{"compound": "reaction Ti(C6H6)2(g) + 4 SiH2I2(g) → TiSi2(s) + 2 C6H6(g) + 2 SiI4(g) + 4 H2(g), per Ti(C6H6)2 consumed", "method": "rev-vdW-DF2", "remark": "this method missed its lab check, putting depositions too far uphill", "electronic reaction energy [eV]": -1.95, "reaction free energy with each gas at 1 bar (200 °C) [eV]": -3.30, "reaction free energy with each gas at 1 bar (300 °C) [eV]": -3.56, "reaction free energy with each gas at 1 bar (400 °C) [eV]": -3.82}